First-principles data

When an In atom (with a share of the trapped electrons; neighbours O at 2.10, 2.14 and 2.22 Å; nearest metal In at 2.98 Å; 3.08 Å from the defect) at interstitial H (charge -1; as a hydroxyl; nearest metals In at 2.6 Å, In at 2.6 Å, In at 2.6 Å, Ga at 2.7 Å and Zn at 2.9 Å) in amorphous phase of In-Ga-Zn-O with 5:1:6 cation stoichiometry is calculated with HSE06 ΔSCF on r2SCAN geometries (remark: not checked against measurements; a learned potential made the glass; it may ionize in a larger cell; metals trap two of the electrons, and in HSE06 such forms are almost never as stable as charge +1; includes a lasting rearrangement of the glass; without the cell's charged background, about 0.2 eV higher per unit of positive charge), the core-electron binding energy shift ΔCEBE of In 3d from the In mean in the defect-free film is -0.70 eV. When an In atom (with a share of the trapped electrons; neighbours O at 2.07, 2.10 and 2.19 Å; nearest metal In at 2.92 Å; 1.41 Å from the defect) at an O vacancy (charge 0; the missing O was bonded to 4 In; nearest metals In at 1.4 Å, In at 2.0 Å, In at 2.4 Å, In at 2.5 Å and Zn at 3.3 Å) in amorphous In-Zn-O with In:Zn = 1:1 is calculated with HSE06 ΔSCF on r2SCAN geometries (remark: not checked against measurements; a learned potential made the glass), the core-electron binding energy shift ΔCEBE of In 3d from the In mean in the defect-free film is 0.02 eV.